monoclinic InCuSrSe3 (P21/m, #11), (010) face, 4.0 Å slab; r²SCAN+D3(BJ)-ATM; electron affinity: 3.38 eV